Calculated properties

otherwise clean Ge(001)-(2×1) surface, reaction CH3* + H* → CH4(g) (recombinative desorption) at neighbouring atoms of two dimers in one row (Ge-CH3 and Ge-H), 2.56 nm² slab cell
functional: r²SCAN+rVV10
zero-point correction to the activation barrier: -0.11 eV
zero-point correction to the reaction energy (to the separated products): 0.02 eV

surface-fluorinated monoclinic HfO2(-111) (F coverage: 18.3 atoms/nm²), ligand transfer F* + In(CH3)3 → CH3* + InF(CH3)2, which hands CH3 to a top Hf atom (originally bonded to 5 F and 3 O), lateral cell area of 1.31 nm²
functional: r²SCAN+rVV10
remark: the starting site has a lower form; the surface is metastable, as it has a lower form
zero-point correction to the activation barrier (from the adsorbed state): 0.04 eV
zero-point correction to the transition-state energy (relative to the separated reactants): 0.07 eV
zero-point correction to the adsorption energy before reaction: 0.03 eV
zero-point correction to the reaction energy (from the separated reactants to the separated products): 0.01 eV

bare (10-10) surface of wurtzite ZnO, etch step CF3I(g) → CF3 (on 1 O) + I (on 2 Zn) (CF3I breaking its C-I bond), periodic slab with a lateral area of 1.34 nm²
functional: r²SCAN+rVV10
zero-point correction to the activation barrier (from the adsorbed state): -0.03 eV
zero-point correction to the transition-state energy (relative to the separated reactants): -0.01 eV
zero-point correction to the adsorption energy before reaction: 0.01 eV
zero-point correction to the reaction energy (from the separated reactants to the product): 0.04 eV

(0001) face of β-Si3N4 bearing 6.0 NH2 and 6.0 NH per 100 Å², reaction Al-N-H* + SiH2I2 → Al-N-SiH2I* + HI (next cycle's ligand exchange; following N-H* + AlMe3 → N-AlMe2* + CH4 and then N-AlMe2* + NH3 → N-AlMe(NH2)* + CH4 and then N-AlMe(NH2)* + NH3 → N-Al(NH2)2* + CH4; the grafted Al is bonded to one N and two NH2 of the surface), periodic cell with a 1.50 nm² cross section
functional: r²SCAN+rVV10
remark: the saddle covers only a later part of the step
zero-point correction to the activation barrier (from the adsorbed state): -0.11 eV
zero-point correction to the transition-state energy (relative to the separated reactants): -0.04 eV